Calculated properties

Q: What does r2SCAN give for orthorhombic Nb3ZnN [Cmcm, no. 63]?
A: The unscreened plasma energy of free electrons is 3.31 eV, the least unscreened plasma energy over polarisations is 2.91 eV, the lowest plasmon is 9.54 eV, the sunlight absorbed by an opaque piece is 42 %, the daylight through a 10 nm film is 18 % and the width of hyperbolic range is 0.00 eV.